Computed values

the study of a defect (r2SCAN, against HSE06's band edges) run on Be2Si2C3 (P4_2/nmc, No. 137), H_i finished: defect formation energy E_f (EF at midgap, most favorable chemical potentials) = 1.55 eV
the study of a defect (r2SCAN, against HSE06's band edges) run on bixbyite Sc2O3, F_i finished: defect formation energy E_f (EF at midgap, most favorable chemical potentials) = 0.47 eV, interstitial formation energy at mid-gap (elemental reference) = -2.67 eV
the study of a defect (r2SCAN+rVV10, against HSE06's band edges, with one trapped carrier's self-interaction removed) run on InSnF7 (P2_1, No. 4), Zr_In finished: defect formation energy E_f (EF at midgap, most favorable chemical potentials) = -1.92 eV
the study of a defect (r2SCAN, against HSE06's band edges, with one trapped carrier's self-interaction removed) run on cubic Mg3P2, Li_Mg finished: defect formation energy E_f (EF at midgap, most favorable chemical potentials) = 0.78 eV
the study of a defect (r2SCAN, against HSE06's band edges) run on Ba2InPaO6 (R-3, No. 148), K_Ba finished: defect formation energy E_f (EF at midgap, most favorable chemical potentials) = -0.71 eV
the study of a defect (r2SCAN+rVV10, against HSE06's band edges) run on PtGe2Te2I2Cl2 (P-3m1), Cu on Ge's site finished: defect formation energy E_f (EF at midgap, most favorable chemical potentials) = -0.58 eV
the study of a defect (r2SCAN, against HSE06's band edges) run on KIrS2 (P-3m1, No. 164), H_i finished: defect formation energy E_f (EF at midgap, most favorable chemical potentials) = 2.17 eV, E_f(H_i⁺) at the VBM referenced to H2(g) = 0.97 eV
the study of a defect (r2SCAN, against HSE06's band edges) run on Ga27As26N (P1, No. 1), H_i finished: defect formation energy E_f (EF at midgap, most favorable chemical potentials) = 0.85 eV